{"formula": "CCCHC(O)CO adsorbed on Rh(100)", "xc": "rev-vdW-DF2", "q_Bader(ads) [e]": -0.90, "Δφ on adsorption at 1.16 nm² per adsorbate [eV]": 0.10, "highest harmonic vibrational frequency of the adsorbate [1/cm]": 3030}
{"formula": "SiH2(NEt2)2 adsorbed on Si(100)-(2×1), with one NH2 and one H on each dimer, and every NH2 on the same side of the row", "case": "molecular adsorption, coverage 0.42 nm⁻²", "xc": "r2SCAN+rVV10", "total Bader charge summed over the adsorbate atoms, net of nuclear charge [e]": -0.01, "shift in the local vacuum level above the surface upon adsorption [eV]": -0.13}
{"formula": "CH3 adsorbed on Ru(10-15) precovered with 2.4 Me-amd per nm²", "case": "1.69 nm² cell, Me-amd: N,N'-dimethylacetamidinate", "xc": "rev-vdW-DF2", "q_Bader(ads) [e]": -0.35, "ΔΦ_ads [eV]": -0.09, "highest harmonic vibrational frequency of the adsorbate [1/cm]": 2759}
{"formula": "AsH3 adsorbate on an unpassivated Si0.5Ge0.5(100) substrate, p(2×2) buckled-dimer reconstruction", "case": "molecular adsorption, coverage 0.82 nm⁻²", "xc": "r2SCAN+rVV10", "remark": "one random arrangement of the alloy; at best metastable, as a reacted form is lower in r2SCAN+rVV10", "total Bader charge summed over the adsorbate atoms, net of nuclear charge [e]": 0.06, "shift in the local vacuum level above the surface upon adsorption [eV]": -0.69}
{"formula": "GaMe3 adsorbed on bare InAs(110)", "case": "coverage 0.64 per nm², intact", "xc": "r2SCAN+rVV10", "total Bader charge summed over the adsorbate atoms, net of nuclear charge [e]": -0.12, "shift in the local vacuum level above the surface upon adsorption [eV]": 0.02}
{"formula": "Ni(CH3N(CH2)CH2CH2N(CH3)CH3)Cl2 adsorbed on a (10-11)-oriented, aluminum-terminated Ni2Al3 substrate", "xc": "rev-vdW-DF2", "q_Bader(ads) [e]": -3.49, "Δφ on adsorption at 1.93 nm² per adsorbate [eV]": -0.43, "highest harmonic vibrational frequency of the adsorbate [1/cm]": 3057}
{"formula": "SiH3SiH2SiH2 adsorbed on a silicon-terminated TaSi2(10-12) slab precovered with 17.7 tantalum atoms per nm²", "case": "1.53 nm² surface supercell", "xc": "rev-vdW-DF2", "remark": "a bond is so stretched that an adsorbate may be little more than its pieces; an adsorbed state may be short-lived; the layer has a lower arrangement that the search missed", "q_Bader(ads) [e]": -1.18, "ΔΦ_ads [eV]": -0.14, "highest harmonic vibrational frequency of the adsorbate [1/cm]": 2168}
{"formula": "SiH2I adsorbed on Si-terminated PtSi(011) (axes b < a < c) precovered with 4.4 PF3 per nm²", "case": "1.58 nm² surface supercell", "xc": "rev-vdW-DF2", "remark": "the surface itself rearranges; the layer rearranges into a higher form than its reference, and a lower one may exist; an adsorbed state may be short-lived; the layer has a lower arrangement that the search missed; the search may have missed a lower arrangement of the layer", "q_Bader(ads) [e]": 0.12, "ΔΦ_ads [eV]": 0.14, "highest harmonic vibrational frequency of the adsorbate [1/cm]": 2231}
{"formula": "MoBr4 adsorbed on silicon-terminated Mo3Si(110) after deposition of 17.7 at./nm² of silicon", "case": "1.35 nm² surface supercell", "xc": "rev-vdW-DF2", "remark": "the surface itself rearranges; the search may have missed a lower arrangement of the layer", "q_Bader(ads) [e]": -1.22, "ΔΦ_ads [eV]": 0.50, "highest harmonic vibrational frequency of the adsorbate [1/cm]": 255}
{"formula": "Ta(NMe2)5 adsorbed on bare Ti(0001)", "case": "molecular adsorption, coverage 0.84 nm⁻²", "xc": "r2SCAN+rVV10", "remark": "partly dissociated, with a bond stretched by over 18%; may include a change of the slab's magnetic state; the slab's magnetism is unchecked; the slab's magnetism is probably much exaggerated; at best metastable, as a reacted form is lower in r2SCAN+rVV10; some Bader basins are ill defined", "total Bader charge summed over the adsorbate atoms, net of nuclear charge [e]": -2.02}
{"formula": "H2 adsorbed on Al-terminated Al3Ta(110) precovered with 15.8 Ta per nm²", "case": "1.4 nm² cell", "xc": "rev-vdW-DF2", "remark": "an adsorbed state may be short-lived; it may split as it lands", "q_Bader(ads) [e]": -0.12, "ΔΦ_ads [eV]": -0.04, "highest harmonic vibrational frequency of the adsorbate [1/cm]": 3227}
{"formula": "I adatom on Si-terminated NbSi2(10-12) at an I precoverage of 5.2 nm⁻²", "case": "1.53 nm² surface supercell", "xc": "rev-vdW-DF2", "q_Bader(ads) [e]": -0.44, "ΔΦ_ads [eV]": 0.13, "highest harmonic vibrational frequency of the adsorbate [1/cm]": 121}
{"formula": "Hf(cyclo[CCHCHCHCH])Cp(NH) adsorbed on Hf/N-terminated HfN(100)", "xc": "rev-vdW-DF2", "q_Bader(ads) [e]": -1.10, "Δφ on adsorption at 1.54 nm² per adsorbate [eV]": 0.20, "highest harmonic vibrational frequency of the adsorbate [1/cm]": 3431}
{"formula": "SiMe3(NMe2) adsorbed on α-cristobalite SiO2(101) with 4.9 Cl per nm²", "case": "molecular adsorption, coverage 0.61 nm⁻²", "xc": "r2SCAN+rVV10", "total Bader charge summed over the adsorbate atoms, net of nuclear charge [e]": 0.01, "shift in the local vacuum level above the surface upon adsorption [eV]": -0.05}
{"formula": "Mo(NH3)Cp2 adsorbed on Mo/N-terminated β-Mo2N(001)", "xc": "rev-vdW-DF2", "remark": "an adsorbate's ring lies on the surface, and has nearly left its metal", "q_Bader(ads) [e]": -1.34, "Δφ on adsorption at 1.62 nm² per adsorbate [eV]": -0.97, "highest harmonic vibrational frequency of the adsorbate [1/cm]": 3420}
{"formula": "atomic Cl adsorbed on Si-terminated C54-TiSi2(111) precovered with 1.7 C6H6 per nm²", "case": "1.82 nm² cell", "xc": "rev-vdW-DF2", "q_Bader(ads) [e]": -0.70, "ΔΦ_ads [eV]": 0.06, "highest harmonic vibrational frequency of the adsorbate [1/cm]": 212}
{"formula": "CH3 adsorbed on Mo(110) already carrying 7.1 CO adsorbates per square nanometre", "case": "1.12 nm² surface supercell", "xc": "rev-vdW-DF2", "q_Bader(ads) [e]": -0.42, "ΔΦ_ads [eV]": -0.34, "highest harmonic vibrational frequency of the adsorbate [1/cm]": 2882}
{"formula": "PH3 on GaN(0001) with a 3/4-monolayer H termination on surface Ga (25% of top Ga uncapped)", "case": "molecular adsorption, coverage 0.95 nm⁻²", "xc": "r2SCAN+rVV10", "remark": "the slab has an unscreened polarization field", "total Bader charge summed over the adsorbate atoms, net of nuclear charge [e]": 0.21, "shift in the local vacuum level above the surface upon adsorption [eV]": -0.95}
{"formula": "Cu(CH3NC(CH3)NCH2) adsorbed on Al/Cu-terminated η2-CuAl(001) (axes b < c < a)", "xc": "rev-vdW-DF2", "q_Bader(ads) [e]": -1.85, "Δφ on adsorption at 1.23 nm² per adsorbate [eV]": -0.64, "highest harmonic vibrational frequency of the adsorbate [1/cm]": 3077}
{"formula": "surface-bound CHCHNH on aluminum-terminated NiAl(100)", "xc": "rev-vdW-DF2", "q_Bader(ads) [e]": -1.74, "Δφ on adsorption at 1.0 nm² per adsorbate [eV]": -0.57, "highest harmonic vibrational frequency of the adsorbate [1/cm]": 3346}
{"formula": "WO2Cl2 adsorbed on Si-terminated tetragonal WSi2(112) precovered with 5.6 I per nm²", "case": "1.24 nm² cell", "xc": "rev-vdW-DF2", "remark": "the surface itself rearranges; the layer rearranges into a lower form than its reference; an adsorbed state may be short-lived; may include a further rebuilding of the surface", "q_Bader(ads) [e]": -2.73, "ΔΦ_ads [eV]": -0.01, "highest harmonic vibrational frequency of the adsorbate [1/cm]": 648}
{"formula": "Ru(CH3)Cl3 adsorbed on the Al/Ru-terminated RuAl(110) surface", "xc": "rev-vdW-DF2", "q_Bader(ads) [e]": -1.42, "Δφ on adsorption at 1.01 nm² per adsorbate [eV]": 0.19, "highest harmonic vibrational frequency of the adsorbate [1/cm]": 3010}
{"formula": "Ir(acac)3 adsorbed on Ir(211) precovered with 2.2 Si per nm²", "case": "1.82 nm² cell, acac: acetylacetonate", "xc": "rev-vdW-DF2", "q_Bader(ads) [e]": -0.60, "ΔΦ_ads [eV]": -1.62, "highest harmonic vibrational frequency of the adsorbate [1/cm]": 3113}
{"formula": "CHCHC adsorbed on the Si/Ti-terminated Ti5Si3(0001) surface", "xc": "rev-vdW-DF2", "remark": "the program warned about an electronic state", "q_Bader(ads) [e]": -2.05, "Δφ on adsorption at 1.44 nm² per adsorbate [eV]": -0.19, "highest harmonic vibrational frequency of the adsorbate [1/cm]": 2997}
{"formula": "SiH2Cl2 on Si-terminated NiSi2(111) with a preadsorbed CO density of 7.8 × 10¹⁴ cm⁻²", "case": "1.15 nm² surface supercell", "xc": "rev-vdW-DF2", "remark": "the surface itself rearranges; the layer rearranges into a lower form than its reference; an adsorbed state may be short-lived; the layer has a lower arrangement that the search missed; the layer is metastable", "q_Bader(ads) [e]": 0.04, "ΔΦ_ads [eV]": -0.34, "highest harmonic vibrational frequency of the adsorbate [1/cm]": 2226}
{"formula": "SiH3SiH2SiH2 adsorbed on Ni-terminated δ-Ni2Si(100) (axes b < a < c) precovered with 13.4 Si per nm²", "case": "1.05 nm² cell", "xc": "rev-vdW-DF2", "remark": "the surface itself rearranges", "q_Bader(ads) [e]": 0.06, "ΔΦ_ads [eV]": -0.31, "highest harmonic vibrational frequency of the adsorbate [1/cm]": 2157}
{"formula": "CF2 adsorbed on bare Cu(110)", "case": "coverage 0.93 per nm², intact", "xc": "r2SCAN+rVV10", "total Bader charge summed over the adsorbate atoms, net of nuclear charge [e]": -0.36, "change in work function on adsorption (ΔΦ) [eV]": 0.20}
{"formula": "H2 on the bare (0001) facet of hexagonal La2O3", "case": "molecular adsorption, coverage 0.83 nm⁻²", "xc": "r2SCAN+rVV10", "total Bader charge summed over the adsorbate atoms, net of nuclear charge [e]": 0.00, "shift in the local vacuum level above the surface upon adsorption [eV]": -0.04}
{"formula": "NH on Al/Cu-terminated θ-CuAl2(101)", "xc": "rev-vdW-DF2", "q_Bader(ads) [e]": -1.45, "Δφ on adsorption at 1.41 nm² per adsorbate [eV]": -0.18, "highest harmonic vibrational frequency of the adsorbate [1/cm]": 3392}
{"formula": "Zr(CH3O) adsorbed on a Si-terminated ZrSi2(021) slab (axes c < a < b)", "xc": "rev-vdW-DF2", "q_Bader(ads) [e]": 0.96, "Δφ on adsorption at 0.92 nm² per adsorbate [eV]": -0.70, "highest harmonic vibrational frequency of the adsorbate [1/cm]": 2984}
{"formula": "O3 on the bare IrO2(110) surface", "case": "molecular adsorption, coverage 0.83 nm⁻²", "xc": "r2SCAN+rVV10", "remark": "the thin slab distorts", "total Bader charge summed over the adsorbate atoms, net of nuclear charge [e]": -0.67, "change in work function on adsorption (ΔΦ) [eV]": 0.41}
{"formula": "Si2Cl6/wz-ZnO(10-10) (clean)", "case": "molecular adsorption, coverage 0.75 nm⁻²", "xc": "r2SCAN+rVV10", "remark": "at best metastable, as a reacted form is lower in r2SCAN+rVV10", "total Bader charge summed over the adsorbate atoms, net of nuclear charge [e]": 0.19, "shift in the local vacuum level above the surface upon adsorption [eV]": 0.15}